Computed values

amorphous SiO2 slab bearing 4.1 OH per square nanometer of surface, band of the antisymmetric C-H stretch of CH3 bonded to O (the higher in wavenumber of 2 such; 3 modes per cell) at the reacting site after the step O-H* + O-Hf(OMe)3* → (O)2Hf(OMe)2* + MeOH (earlier: Hf(OMe)4 monomer binds at O-H and loses OMe as MeOH), 1.5 nm² per periodic cell by r²SCAN+rVV10 (remark: one small patch, and a learned potential made the glass; the product may have lower forms) -> mean length of the stretching bonds 1.094 Å, Cartesian force constant between the bond's two atoms (along the bond) 29.4 eV/Å²
unpassivated Ge(100) reconstructed into asymmetric dimers with p(2×2) periodicity, band of the N-C stretch of CH3 bonded to N (mixed with the rock of CH3 bonded to N; N-C stretch of CH2 bonded to C and N; the 2nd highest in wavenumber of 3 such; one mode per cell) at the reacting site after the step Hf(NEtMe)4 → Hf(NEtMe)3* + NEtMe*, 1.3 nm² per periodic cell by rev-vdW-DF2 (remark: the product may have lower forms) -> mean length of the stretching bonds 1.457 Å
β-Si3N4(0001) covered with NH2 (6.0 nm⁻²) and NH (6.0 nm⁻²), band of the N-H stretch of weakly hydrogen-bonded NH bonded to Ru and Si (one mode per cell) at the reacting site after the step N-H* + RuCp2 → N-Ru(C5H5)* + CpH, 1.5 nm² per periodic cell by rev-vdW-DF2 (remark: the product may have lower forms) -> mean length of the stretching bonds 1.021 Å
bare Ru(0001), band of the Ni-C stretch of C bonded to Ni and O (one mode per cell) at the reacting site after the step Ni(CO)4 → Ni(CO)3* + CO*, 1.0 nm² cell by r²SCAN+rVV10 (remark: the product may have lower forms) -> mean length of the stretching bonds 1.758 Å, Cartesian force constant between the bond's two atoms (along the bond) 11.7 eV/Å²
amorphous InGaZnO4 slab bearing 6.9 OH per square nanometer of surface, band of the antisymmetric Si-C stretch of CH3 bonded to Si (mixed with the rock of CH3 bonded to Si; skeletal bend at Si bonded to two C, N and O; one mode per cell) at the reacting site before the step O-H* + O-SiMe2(NMe2)* → (O)2SiMe2* + HNMe2 (earlier: SiMe2(NMe2)2 binds at O-H and loses NMe2 as HNMe2), 1.2 nm² per periodic cell by r²SCAN+rVV10 (remark: one small patch, and a learned potential made the glass) -> mean length of the stretching bonds 1.856 Å, Cartesian force constant between the bond's two atoms (along the bond) 15.3 eV/Å², share of the named motion in the band 49 %
TiN(111) capped by a complete NH layer at the positions of the next N layer, band of the N-H stretch of hydrogen-bonded NH bonded to three Ti (2 modes per cell) at the reacting site after the step N-H* + MoO2Cl2 → N-MoO2Cl* + HCl, 0.9 nm² per periodic cell by r²SCAN+rVV10 (remark: an idealized termination; the product may have lower forms) -> mean length of the stretching bonds 1.019 Å, Cartesian force constant between the bond's two atoms (along the bond) 40.2 eV/Å², hydrogen-bond length from H to O 2.19 Å
clean Mo(110) surface, band of the symmetric Mo-C stretch of C bonded to three Mo and O (one mode per cell) at the reacting site after the step Ru(dmbd)(CO)3 → Ru(dmbd)(CO)2* + CO* (dmbd = 2,3-dimethylbutadiene), 1.1 nm² per periodic cell by PBEsol (remark: the product may have lower forms) -> mean length of the stretching bonds 2.092 Å
Si0.5Ge0.5(100) in which the dimer Si carries OH and the dimer Ge carries H, alternating sides along the row, band of the Ge-H stretch of GeH bonded to three Si (one mode per cell) at the reacting site after the step O-H* + SiMe3(NMe2) → O-SiMe3* + HNMe2, 1.2 nm² per periodic cell by PBEsol (remark: one random arrangement of the alloy; the product may have lower forms) -> mean length of the stretching bonds 1.544 Å
bare In2O3(111) (bixbyite, Ia-3), band of the In-O stretch of O bonded to In and Mo (2 modes per cell) at the reacting site after the step MoO2Cl2 → MoO2Cl* + Cl*, 1.8 nm² per periodic cell by rev-vdW-DF2 (remark: other bonds also changed, which the equation doesn't show; the product may have lower forms) -> mean length of the stretching bonds 2.313 Å
pristine (0001) facet of alpha-Al2O3, band of the antisymmetric C-H stretch of CH3 bonded to N (mixed with the antisymmetric C-H stretch of CH3 bonded to Si; the higher in wavenumber of 2 such; 2 modes per cell) at the reacting site after the step SiMe2(NMe2)2 → SiMe2(NMe2)* + NMe2*, 1.4 nm² per periodic cell by rev-vdW-DF2 (remark: other bonds also changed, which the equation doesn't show; the product may have lower forms) -> mean length of the stretching bonds 1.099 Å
(10-10) surface of AlN with one NH2 group bonded to each outermost aluminum and one hydrogen atom to each outermost nitrogen, band of the Al-N stretch of NH bonded to Al and Hf (mixed with the bend of NH bonded to Al and Hf; twist of NH2 bonded to Al and Hf; one mode per cell) at the reacting site before the step N-H* + N-Hf(NH2)3* → (N)2Hf(NH2)2* + NH3 (earlier: HfCl4 binds at N-H and loses Cl as HCl, then NH3 replaces the grafted group's Cl with NH2, releasing HCl (three times)), 0.9 nm² per periodic cell by PBEsol (remark: another conformer than in r2SCAN+rVV10) -> mean length of the stretching bonds 1.825 Å
(110) surface of GaAs with one OH group bonded to each outermost gallium and one hydrogen atom to each outermost arsenic, band of the O-H stretch of OH bonded to Ga (2 modes per cell) at the reacting site after the step O-H* + MoO2Cl2 → O-MoO2Cl* + HCl, 1.4 nm² per periodic cell by PBEsol (remark: the product may have lower forms) -> mean length of the stretching bonds 0.975 Å
clean Al(111) surface, band of the symmetric N-C stretch of CH3 bonded to N (4 modes per cell) at the reacting site after the step Hf(NMe2)4 → Hf(NMe2)3* + NMe2*, 1.1 nm² per periodic cell by r²SCAN+rVV10 (remark: the product may have lower forms) -> mean length of the stretching bonds 1.457 Å, Cartesian force constant between the bond's two atoms (along the bond) 19.1 eV/Å², share of the named motion in the band 79 %
(001) face of silicon (2×1 structure, rest of the surface covered with H), band of the symmetric Ge-H stretch of GeH3 bonded to Ge (one mode per cell) at the reacting site after the step Ge2H6(g) → GeH3* + GeH3* (at the two atoms of one dimer (bare Si and bare Ge)), 2.4 nm² per periodic cell by rev-vdW-DF2 (remark: the product may have lower forms) -> mean length of the stretching bonds 1.542 Å
clean Cu(111) surface, band of the C-O stretch of CO bonded to Mo (the higher in wavenumber of 2 such; one mode per cell) at the reacting site after the step Mo(CO)6 → Mo(CO)5* + CO*, 0.9 nm² per periodic cell by PBEsol (remark: the product may have lower forms) -> mean length of the stretching bonds 1.154 Å
clean (-111) facet of m-HfO2, band of the antisymmetric C-H stretch of CH3 bonded to Si (3 modes per cell) at the reacting site after the step SiMe2(NMe2)2 → SiMe2(NMe2)* + NMe2*, 1.3 nm² per periodic cell by rev-vdW-DF2 (remark: the product may have lower forms) -> mean length of the stretching bonds 1.102 Å